In2S3 [R-3c], at 300 K by r2SCAN -> cubic forces at classical thermal displacements percent of harmonic 18, four phonon percent of heat carrying phonons scattering 7, tunnelling percent of conductivity 6
trigonal CaBe2As2 [#164], at 600 K by r2SCAN -> cubic forces at classical thermal displacements percent of harmonic 28, four phonon percent of heat carrying phonons scattering 21, tunnelling percent of conductivity 2
Sr2BiMnS5 [Cmc21], at 300 K by r2SCAN -> cubic forces at classical thermal displacements percent of harmonic 21, four phonon percent of heat carrying phonons scattering 10, tunnelling percent of conductivity 27
cubic CaY2S4 [#227], at 600 K by r2SCAN+rVV10 -> cubic forces at classical thermal displacements percent of harmonic 27, four phonon percent of heat carrying phonons scattering 13, tunnelling percent of conductivity 12
AgAlO2 [P63/mmc], at 300 K by r2SCAN -> cubic forces at classical thermal displacements percent of harmonic 15, four phonon percent of heat carrying phonons scattering 12, tunnelling percent of conductivity 0.00
trigonal SrMgZnF6 [#163], at 300 K by r2SCAN -> cubic forces at classical thermal displacements percent of harmonic 22, four phonon percent of heat carrying phonons scattering 9, tunnelling percent of conductivity 13
tetragonal BaCu2O4 [#88], at 300 K by r2SCAN -> cubic forces at classical thermal displacements percent of harmonic 16, four phonon percent of heat carrying phonons scattering 4, tunnelling percent of conductivity 4
CaAl4O7 [C2/c], at 300 K by r2SCAN -> cubic forces at classical thermal displacements percent of harmonic 14, four phonon percent of heat carrying phonons scattering 7, tunnelling percent of conductivity 7
rhombohedral Sr6Mn5O15 [#155], at 300 K by r2SCAN+U -> cubic forces at classical thermal displacements percent of harmonic 14, four phonon percent of heat carrying phonons scattering 16, tunnelling percent of conductivity 32
orthorhombic Sr2MnHfSe5 [#36], at 300 K by r2SCAN+rVV10 -> cubic forces at classical thermal displacements percent of harmonic 20, four phonon percent of heat carrying phonons scattering 13, tunnelling percent of conductivity 16
trigonal BiHfIrO6 [#163], at 600 K by r2SCAN -> cubic forces at classical thermal displacements percent of harmonic 23, four phonon percent of heat carrying phonons scattering 17, tunnelling percent of conductivity 37
ZnGeN2 [P21/c], at 600 K by r2SCAN -> cubic forces at classical thermal displacements percent of harmonic 20, four phonon percent of heat carrying phonons scattering 9, tunnelling percent of conductivity 2
trigonal BaGaPO [#156], at 600 K by r2SCAN -> cubic forces at classical thermal displacements percent of harmonic 27, four phonon percent of heat carrying phonons scattering 16, tunnelling percent of conductivity 6
SrTiTeO6 [P-31c], at 300 K by r2SCAN -> cubic forces at classical thermal displacements percent of harmonic 14, four phonon percent of heat carrying phonons scattering 5, tunnelling percent of conductivity 5
rhombohedral magnesium orthotellurate [#146], at 600 K by r2SCAN -> cubic forces at classical thermal displacements percent of harmonic 19, four phonon percent of heat carrying phonons scattering 7, tunnelling percent of conductivity 10
trigonal PrCrTeO6 [#163], at 600 K by r2SCAN+U -> cubic forces at classical thermal displacements percent of harmonic 19, four phonon percent of heat carrying phonons scattering 8, tunnelling percent of conductivity 12